## neutral H atom interacting with a neutral Zr atom in vacuum, lowest-energy electronic solution found, interaction potential in units of the bare nucleus–nucleus Coulomb energy
scalar-relativistic r²SCAN results
remark: not checked against measurements; r2SCAN's free Zr atom has a configuration that isn't the lowest in CCSD(T)
screening function (0.9 Å apart): 0.0226
screening function (1 Å apart): 0.0149
screening function (1.1 Å apart): 0.00898
screening function (1.2 Å apart): 0.00431
screening function (1.3 Å apart): 0.000535
screening function (1.4 Å apart): -0.00243

## interstitial fluorine at the commensurate interface between C54-phase TiSi2(001) and titanium-terminated TiN(111), 1 solute atom/1.38 nm², supercell matching 7:19 surface cells, rotation θ = 4.2°, ε(TiN) = -3.1%, -3.6%, with a < b < c
r²SCAN results
remark: not checked against measurements; an idealized interface, with no sites tried inside the TiN; may not be fully relaxed; the host has moments that may be an artifact; the interface was relaxed in a higher electronic state
segregation energy from an interstitial site in bulk TiSi2 (negative if bound) (most stable site): -2.93 eV

## step from cyclo[C(CHCH)CHCHCHCHCH]* and O* (initial state) to cyclo[C(CHC)CHCHCHCHCH]* and OH* (final state) on the Ru(10-11) facet
r²SCAN+rVV10//rev-vdW-DF2 results
remark: not checked against measurements
reaction energy (each species adsorbed separately): 0.09 eV

## clean TiN (100) facet, reaction ZrCl4 → ZrCl3* + Cl* at a full inhibitor layer of butanethiol (bound by BuSH → C4H9S* + ½ H2; 5.6 per nm²), less one molecule per cell,, surface cell area 1.78 nm²
optB88-vdW//r²SCAN+rVV10 results
remark: not checked against measurements; an unconfirmed saddle; its electronic state is in doubt; the inhibitors move aside, over an unknown barrier; the reference layer relaxed to a lower form
activation barrier (from the adsorbed state): 1.30 eV

## H2(ads) on the mixed Mo–Si termination of tetragonal MoSi2(110)
detailed balance with unit sticking on optB88-vdW//rev-vdW-DF2 results
remark: the same calculation in rev-vdW-DF2 missed its lab check on binding energies
log10 of the desorption rate constant in s⁻¹ (200 °C): 9.3
log10 of the desorption rate constant in s⁻¹ (300 °C): 10.1
log10 of the desorption rate constant in s⁻¹ (400 °C): 10.7

## Hf2Pd2In (P4/mbm), r2SCAN structure
PBEsol + Boltzmann transport with a constant relaxation time results
remark: the same calculation in r2SCAN missed its lab check on Hall coefficients for a constant mean free path; so anisotropic that a polycrystal's value can lie far from the mean
ordinary weak-field Hall coefficient at 295 K (negative if electron-like) (field along a): 2.00 ×10⁻¹⁰ m³/C
ordinary weak-field Hall coefficient at 295 K (negative if electron-like) (field along c): 7.10 ×10⁻¹⁰ m³/C
ordinary weak-field Hall coefficient at 295 K (negative if electron-like) (averaged over directions): 3.71 ×10⁻¹⁰ m³/C

## gas-phase dissociative ionization e⁻ + Zn(OH)(hfac) → Zn(hfac)⁺ + OH + 2 e⁻, hfac: hexafluoroacetylacetonato
B2GP-PLYP-D3(BJ)//ωB97X-D3(BJ) results
remark: not checked against measurements
thermochemical threshold energy at 0 K: 11.94 eV

## bare (0001)-oriented cobalt surface, F atom (in F5Mo; bonded to Mo) of reacted MoF6 (split into F5Mo (on Co) and F (on Co)), adsorption density 1.19 nm⁻²
r²SCAN ΔSCF on r²SCAN+rVV10 geometries results
remark: its lab check passed, but had no case like this; other products may be lower
core-level F 1s binding energy (from the Fermi level, calibrated to one measured line): 683.41 eV

## amorphous In-Ga-Zn oxide (In:Ga:Zn = 5:1:3), In atom (with a share of the trapped electrons; neighbours O at 2.15, 2.18, 2.18 and 2.23 Å; nearest metal Ga at 2.99 Å; 2.12 Å from the defect) at an O vacancy (charge 0; the missing O was bonded to 2 In, 1 Ga and 1 Zn; nearest metals Ga at 1.8 Å, In at 2.1 Å, In at 2.1 Å, Zn at 2.5 Å and Ga at 3.5 Å)
LAK on r²SCAN geometries results
remark: such values missed their lab check, which had only other elements; a learned potential made the glass
quadrupole coupling C_Q of ¹¹⁵In: 234 MHz
field-gradient asymmetry η: 0.39

## α-cristobalite SiO2(101) with 4.9 single silanols per nm², surface O atom (bonded to H and Si, and to Hf of the adsorbate; level with the adsorbate-free surface's top heavy atom) beside the adsorbed product of the step Hf-O-H* + SiCl4 → Hf-O-SiCl3* + HCl (earlier: HfCl4 binds at O-H and loses Cl as HCl, then H2O replaces the grafted group's Cl with OH, releasing HCl (three times)), coverage 0.61 per nm²
r²SCAN on r²SCAN+rVV10 geometries results
remark: the product may have lower forms
Bader charge of O (ground state): -1.47 e
Bader charge of O (with the core hole, counting its charge): -0.90 e

## amorphous Ga-Zn-O with Ga:Zn = 5:1, O atom (bonded to 2 Ga and 1 Zn; 3.11 Å from the defect) at interstitial H (charge +1; as a hydroxyl; nearest metals Ga at 2.3 Å, Ga at 2.4 Å, Zn at 2.4 Å, Ga at 2.7 Å and Ga at 2.8 Å)
HSE06 on r²SCAN geometries results
remark: such values missed their lab check; a learned potential made the glass
quadrupole coupling C_Q of ¹⁷O: 5.92 MHz

## amorphous InGaZnO4 quenched at 3 K/ps, O atom (bonded to 2 In, 1 Ga and 1 Zn; 3.87 Å from the defect) at an O vacancy (charge +2; the missing O was bonded to 1 In, 1 Ga and 2 Zn; nearest metals Zn at 2.2 Å, In at 2.5 Å, Ga at 2.7 Å, Zn at 3.0 Å and In at 3.5 Å)
HSE06 on r²SCAN geometries results
remark: such values missed their lab check; a learned potential made the glass; includes a lasting rearrangement of the glass
quadrupole coupling C_Q of ¹⁷O: -1.88 MHz